formula, symmetry, case, method, remark, result
orthorhombic zinc silicon nitride, -, "Nb(Si) defect, 1 out of 8", optB88-vdW, doubtful: it includes the strain energy of another functional's geometry, substitution energy 2.49 eV
CaLa2Ni2, Cmmm, "(100) surface, 4.1 Å film", HISS, -, calculated band gap 0.00 eV
TiRu₂Ni₃Al₄, -, "(110) slab, ~8 Å thick, outermost Al replaced by Si", r2SCAN, -, work function 4.68 eV
orthorhombic RbLiO, #62, "(010) face, 8.7 Å thick film", r2SCAN, -, ionization energy 2.79 eV
monoclinic ordered Hf₀.₈Ti₀.₂S₀.₂Se₁.₈, #8, "two-dimensional (2D) nanosheet, layer count 2", r²SCAN+rVV10, -, electron affinity 5.40 eV
V6AlGe, Pm-3, "Pb substituting for Ge, 1 in 4", BEEF-vdW, -, density of states within about 0.4 eV of the Fermi level 1.375 states/eV per atom; spin polarisation near the Fermi level -0.15 %; net spin moment of the cell 0.127 μB; largest spin moment on one atom 0.005 μB
orthorhombic Mo₃W₅Cr, #44, -, PET-OMat-S (machine-learned potential), -, shear modulus (Hill average) 127.0 GPa; Young's modulus (Hill average) 329.6 GPa; highest zone-centre vibration of the computed cell 268.9 cm⁻¹; energy of mixing from Mo8Cr and W8Cr in the I4/mmm structure -9.280 meV/atom; Poisson's ratio (Hill average) 0.298; longitudinal speed of sound in a polycrystal 5.437 km/s
δ-TaNO, -, "(110) face, 9.7 Å thick film", HSE06, -, ionization energy 7.02 eV
tetragonal Pd₆CuGa, #123, -, r2SCAN, -, lattice constant a 5.465 Å; lattice constant c 3.856 Å
Sc2Nb3Ge3, Amm2, "As substituting for Ge (site 2 of 4), 1 in 12", HSE06, -, density of states within about 0.4 eV of the Fermi level 0.397 states/eV per atom
monoclinic SrMn₂F₆, #12, "(010) face, 4.1 Å thick film", PBEsol+DMFT, not the ground state, largest lasting moment of a d shell in the paramagnet 4.909 μB; largest instantaneous moment of a d shell 4.918 μB
monoclinic La₂PdZn, #11, "Mg(Zn) defect, 1 out of 8", r2SCAN, -, density of states within about 0.4 eV of the Fermi level 0.911 states/eV per atom
orthorhombic CaPd₂Sn, #59, -, PET-MAD-S 1.6 (machine-learned potential), -, volume 21.5 Å³ per atom
2H-niobium(IV) sulfide, #194, "Sr(Nb) defect, 1 out of 8", rVV10, "doubtful: the cells may differ in a second way, such as a distortion that only some of them made, so their differences needn't come from the stated change", density of states within about 0.4 eV of the Fermi level 0.640 states/eV per atom
cubic YScAuAg, #216, "(110) face, 7.4 Å thick film", PET-MAD-S 1.6 (machine-learned potential), -, surface energy 1.14 J/m²
tetragonal ZrNiSi, #139, -, SevenNet-l3i5 (machine-learned potential), -, formation energy -0.90 eV per atom
ZrTa2N, P4/nmm, -, r2SCAN, -, density of states within about 0.4 eV of the Fermi level 0.597 states/eV per atom
AgCu2GaS4, I-42m, "Cl substituting for S, 1 in 16", PBEsol, -, substitution energy -0.59 eV
orthorhombic Co₂Pt₂Cu, #44, "(110) face, 4.3 Å thick film", HISS, "doubtful: the run may have ended in a false, metastable or unconverged electronic or spin state", density of states within about 0.2 eV of the Fermi level 0.209 states/eV per atom; spin polarisation near the Fermi level 45.49 %; largest spin moment on one atom 2.366 μB
Mg2YCu2Ge2, R-3m, -, r2SCAN, -, formation energy -0.43 eV per atom
tetragonal SrAu₂Zn₂, #139, -, PBEsol, -, elastic constant C33 108.3 GPa; elastic constant C44 23.88 GPa; Poisson's ratio (Hill average) 0.390
monoclinic ZrTi₂MoN₂, #10, "C(N) defect (next to 4 Ti and 2 Zr), 1 out of 8", PBEsol, -, substitution energy 2.30 eV
rhombohedral K₈Na₃Tl₁₃, #166, "Ba(K) defect (12-fold site), 1 out of 8", HSE06, doubtful: it includes the strain energy of another functional's geometry, substitution energy -0.63 eV
rhombohedral Sr₃GeN₃, #148, -, r²SCAN+rVV10, -, calculated widest gap near the Fermi level 0.692 eV; calculated gap between filled and empty levels 0.370 eV
Ti5NbRu6, Immm, "neutral N interstitial, 24-atom cell", r2SCAN, -, largest shift of a host atom 0.386 Å
tetragonal Ru₂NiCu, #123, "Li(Cu) defect, 1 out of 9", r2SCAN, -, density of states within about 0.4 eV of the Fermi level 1.157 states/eV per atom
monoclinic MgBe₂S₃, #9, -, PBEsol, -, formation energy -1.15 eV per atom
monoclinic ordered Bi₂S₁.₅Te₁.₅, #8, "S(Te)⁰ defect (site 2 of 3), 30-atom supercell, elemental reference states", rev-vdW-DF2, -, formation energy -0.29 eV
monoclinic La₃NPBi, #11, "(010) face, 4.3 Å thick film", vdW-DF-cx, doubtful: it includes the strain energy of another functional's geometry, surface energy 0.95 J/m²
trigonal Sn₅Ge₇, #143, "In(Ge) defect (next to 4 Sn), 1 out of 21", HSE06, -, substitution energy 0.71 eV
CuBSSe, Cc, -, DD-RSH-CAM, -, calculated widest gap near the Fermi level 2.686 eV; calculated gap between filled and empty levels 2.686 eV
tetragonal CaY₄Rh₅, #123, "(110) face, 9.6 Å thick film", optB88-vdW, -, density of states within about 0.2 eV of the Fermi level 0.657 states/eV per atom